DFT results

free-standing (010) slab of polar orthorhombic (Pca21) HfO2 with 5 cation layers, polar axis: c, adsorbates: none by r²SCAN+rVV10 (remark: not checked against measurements) → ΔE_bulk of the parent phase relative to the m-phase (P21/c) 44.8 meV per cation